## Ni-Cu compound Ni2Cu3 (No. 139), +1% uniaxial strain along [110]
PET-OMAD-S (machine-learned potential) results
elastic strain energy: 0.309 meV atom⁻¹
longitudinal stress in uniaxial tension (+) or compression (−): 0.928 GPa

## Ca4PVS8 (C2/m)
DFT (PBE) results
average distance from the V site to its 6 nearest neighbors: 2.359 angstrom